- tetragonal Pd<sub>14</sub>SnZr (space group P4/mmm), neutral palladium vacancy (V<sub>Pd</sub>) (site 4 of 5), vs. pure elements, 32 atoms/cell: HSE06 (remark: doubtful: it includes the strain energy of another functional's geometry) energy of formation 1.15 eV
- monoclinic Al<sub>4</sub>As<sub>7</sub>Ga<sub>4</sub>Sb (space group Cm), neutral arsenic vacancy (V<sub>As</sub>) (site 1 of 7), vs. pure elements, 32 atoms/cell: GAM (remark: doubtful) energy of formation 2.85 eV
- RaHN (space group I4mm), neutral H interstitial, 24-atom cell, from the pure elements: PBEsol energy of formation 1.41 eV
- tetragonal Al<sub>2</sub>Co<sub>2</sub>IrRhTi<sub>2</sub> (space group P-4m2), neutral aluminum antisite on the cobalt site (Al<sub>Co</sub>) (site 1 of 2), vs. pure elements, 32 atoms/cell: HSE06 (remark: doubtful: it includes the strain energy of another functional's geometry) energy of formation 0.85 eV
- monoclinic AlCsTe<sub>3</sub> (space group P2<sub>1</sub>/c), neutral tellurium self-interstitial (Te<sub>i</sub>), vs. pure elements, 40 atoms/cell: PET-OMat-S (machine-learned potential) energy of formation 0.42 eV
- cubic La<sub>3</sub>Sb (space group Pm-3m), neutral antimony self-interstitial (Sb<sub>i</sub>), Sb-rich limit, 32-atom supercell: r2SCAN (remark: doubtful: the cell, or its vacuum, may be too small for this result) energy of formation 0.67 eV
- Cs2GeSe4 (space group P-1), neutral Se vacancy (site 1 of 3), 28-atom cell, from the pure elements: PET-OMAD-S+D3(BJ) (machine-learned potential) energy of formation 1.23 eV
- tetragonal Ca<sub>2</sub>Ga<sub>4</sub>SnZn<sub>3</sub> (space group P-4m2), neutral gallium vacancy (V<sub>Ga</sub>) (site 2 of 3), vs. pure elements, 30 atoms/cell: r2SCAN+SOC energy of formation 1.29 eV
- Ag3Al5 (space group P2/m), neutral Al vacancy (next to 4 Ag and 8 Al), 32-atom cell, Ag-rich: r2SCAN energy of formation 0.66 eV
- rhombohedral Ga<sub>3</sub>PSb<sub>2</sub> (space group R3), neutral antimony vacancy (V<sub>Sb</sub>) (site 2 of 2), vs. pure elements, 24 atoms/cell: PBEsol (remark: doubtful) energy of formation 1.76 eV
- Ba2SrMgO (space group P4/mmm), neutral Ba-on-Mg antisite, 30-atom cell, from the pure elements: LDA (remark: doubtful: it includes the strain energy of another functional's geometry) energy of formation 1.00 eV
- trigonal Al<sub>2</sub>C<sub>2</sub>CrTi<sub>3</sub> (space group P3m1), neutral titanium vacancy (V<sub>Ti</sub>) (site 1 of 3), vs. pure elements, 32 atoms/cell: r2SCAN (remark: doubtful: it includes the strain energy of another functional's geometry) energy of formation 4.13 eV
- Zr7C2N5 (space group P-1), neutral Zr vacancy (next to 6 N), 28-atom cell, from the pure elements: optB88-vdW (remark: doubtful: it includes the strain energy of another functional's geometry) energy of formation 3.44 eV
- orthorhombic La<sub>3</sub>Pd (space group Cmcm), neutral palladium antisite on the lanthanum site (Pd<sub>La</sub>) (15-fold site), Pd-rich limit, 24-atom supercell: r2SCAN energy of formation -0.04 eV
- tetragonal AlCoIrTa (space group P4mm), neutral aluminum antisite on the tantalum site (Al<sub>Ta</sub>), vs. pure elements, 32 atoms/cell: SevenNet-0 (machine-learned potential) energy of formation -0.46 eV
- tetragonal Al<sub>3</sub>CoRh<sub>2</sub> (space group P4/mmm), neutral aluminum vacancy (V<sub>Al</sub>) (14-fold site), vs. pure elements, 24 atoms/cell: PET-OMat-S (machine-learned potential) energy of formation 2.84 eV
- cubic GaLi<sub>2</sub>Rh (space group F-43m), neutral rhodium vacancy (V<sub>Rh</sub>), vs. pure elements, 32 atoms/cell: PBEsol energy of formation 1.18 eV
- orthorhombic GaN<sub>8</sub>Sc<sub>5</sub>Y<sub>2</sub> (space group C222), neutral scandium vacancy (V<sub>Sc</sub>) (site 1 of 4), vs. pure elements, 32 atoms/cell: r2SCAN energy of formation 8.88 eV
- cubic BiInTi<sub>6</sub> (space group Pm-3), neutral bismuth vacancy (V<sub>Bi</sub>), vs. pure elements, 32 atoms/cell: LDA (remark: doubtful: it includes the strain energy of another functional's geometry) energy of formation 4.16 eV
- tetragonal FeIrPdRh (space group P4mm), neutral iridium antisite on the rhodium site (Ir<sub>Rh</sub>), vs. pure elements, 32 atoms/cell: PBEsol energy of formation 0.11 eV
- hexagonal S<sub>2</sub>Se<sub>6</sub>TaW<sub>3</sub> (space group P-6m2), neutral sulfur self-interstitial (S<sub>i</sub>), vs. pure elements, 48 atoms/cell: rVV10 energy of formation 1.63 eV
- rhombohedral NOZr<sub>6</sub> (space group R-3), neutral oxygen vacancy (V<sub>O</sub>), vs. pure elements, 32 atoms/cell: BLYP (remark: doubtful: it includes the strain energy of another functional's geometry) energy of formation 5.76 eV
- cubic Au<sub>2</sub>BaCa (space group Fm-3m), neutral calcium antisite on the barium site (Ca<sub>Ba</sub>), vs. pure elements, 32 atoms/cell: r2SCAN energy of formation -0.27 eV
- tetragonal InN<sub>6</sub>Sc<sub>2</sub>Y<sub>3</sub> (space group P4mm), neutral scandium antisite on the yttrium site (Sc<sub>Y</sub>) (site 1 of 3), vs. pure elements, 48 atoms/cell: r2SCAN energy of formation -0.33 eV
- orthorhombic CGe<sub>7</sub> (space group Imm2), neutral germanium vacancy (V<sub>Ge</sub>) (site 7 of 7), Ge-rich limit, 32-atom supercell: PBEsol (remark: doubtful) energy of formation 0.97 eV
- orthorhombic Al<sub>6</sub>As<sub>3</sub>P<sub>2</sub>Sb (space group Pmm2), neutral arsenic antisite on the aluminum site (As<sub>Al</sub>) (site 4 of 6), vs. pure elements, 24 atoms/cell: r2SCAN energy of formation 2.76 eV
- Nb2Co3Ag (space group Ama2), neutral Nb-on-Ag antisite, 36-atom cell, from the pure elements: HSE06 (remark: doubtful: it includes the strain energy of another functional's geometry) energy of formation -12.50 eV
- Tl4ZrTe4 (space group C2/m), neutral O interstitial, 27-atom cell, from the pure elements: r2SCAN energy of formation -2.04 eV
- tetragonal AgF<sub>6</sub>PdRb<sub>2</sub> (space group I4/mmm), neutral fluorine vacancy (V<sub>F</sub>) (site 1 of 2), vs. pure elements, 30 atoms/cell: PBEsol energy of formation 2.78 eV
- cubic Co<sub>7</sub>Ge<sub>6</sub>Zr<sub>4</sub> (space group Im-3m), neutral zirconium antisite on the cobalt site (Zr<sub>Co</sub>) (6-fold site), vs. pure elements, 34 atoms/cell: LDA energy of formation 1.02 eV
- rhombohedral Ge<sub>7</sub>Si<sub>6</sub>Sn<sub>3</sub> (space group R3m), neutral silicon antisite on the germanium site (Si<sub>Ge</sub>) (site 4 of 7), vs. pure elements, 48 atoms/cell: MACE-MPA-0 (machine-learned potential) energy of formation 0.08 eV
- monoclinic Ge<sub>5</sub>NbSi<sub>3</sub>Ti<sub>3</sub> (space group P2), neutral niobium antisite on the germanium site (Nb<sub>Ge</sub>) (next to 8 Ge, 2 Nb, 1 Si and 3 Ti), vs. pure elements, 36 atoms/cell: PET-OMAD-S (machine-learned potential) energy of formation 1.31 eV